First-principles data

Calculations on the (311) surface of Rh in Fm-3m (11.4 Å film) with DFT-PBEsol yield an E$_{surf}$ of 2.91 J/m².

With DFT-r2SCAN, we obtain for the OsPt$_{4}$ (10$\bar{1}$1) surface in R$\bar{3}$m, #166 (9.5 Å film) (remark: doubtful: it includes the strain energy of another functional's geometry) an E$_{surf}$ of 2.16 J/m².

With RPBE, we obtain for In substituting for Ge in MgGe2Br6 in P-3m1 (1 in 8) (remark: doubtful: the moment doesn't fit the electron count, so bands are partly filled on this k-mesh) a total spin moment per cell of 0.778 μB and a highest spin magnetic moment among all atomic sites of 0.193 μB.

Experimentally, bulk Sb2Se3 (Pnma) has a band gap of 1.2 eV (300 K). With r2SCAN+D3(BJ), we obtain for a nanosheet of rhombohedral Sb$_{2}$Se$_{3}$ in R$\bar{3}$m, #166 (2 layers) a calculated energy band gap of 0.50 eV.